Simulation summary

BaPt2As (space group I-42d, no. 122) / HSE / energy of formation: -1.0 eV/atom
A15 Cr3Ru (space group Pm-3n) / r²SCAN / energy of formation: 0.3 eV/atom
Ta2AlC MAX phase (space group P63/mmc, no. 194) / optB86b-vdW / energy of formation: -0.6 eV/atom
Nb2CuCS2 (space group P3m1) / LDA (remark: doubtful: it includes the strain energy of another functional's geometry) / energy of formation: -0.9 eV/atom
Ti2Pt2Se7Te (space group P3m1) / rev-vdW-DF2 / energy of formation: -0.7 eV/atom
FeRh2Al3 (space group P4/mmm, no. 123) / vdW-DF-cx (remark: doubtful: it includes the strain energy of another functional's geometry) / energy of formation: -0.8 eV/atom
CsCl-type RuSi / PET-OMat-S (machine-learned potential) / energy of formation: -0.6 eV/atom; vs lab value: RuSi (phase not stated): formation enthalpy = -84.5 kJ/mol (298 K)
MnRuI6 (space group C2/m) / LDA (remark: doubtful: it includes the strain energy of another functional's geometry) / energy of formation: -0.5 eV/atom
Sn6SSe2Te3 (space group C2/m, no. 12) / PET-MAD-S 1.6 (machine-learned potential) / energy of formation: -0.3 eV/atom
LiVPO5 (space group Aem2) / r²SCAN / energy of formation: -2.6 eV/atom
RuCo4NiAl2 (space group R-3m) / GGA-PBEsol / energy of formation: -0.2 eV/atom
Y2AlSi (space group Amm2) / optB86b-vdW / energy of formation: -0.7 eV/atom